Os migration by the vacancy mechanism in ZrC in Fm-3m (on Zr's site, paired with a vacancy of Zr) was studied in PBEsol on r2SCAN geometries (remark: not checked against measurements), where its vacancy–solute binding energy, positive for attraction equals 2.56 eV.
Zn migration by the vacancy mechanism in Mo3Si in Pm-3n (on Mo's site, paired with a vacancy of Mo) was studied in DFT (r2SCAN) (remark: not checked against measurements), where its vacancy–solute binding energy, positive for attraction equals 0.62 eV.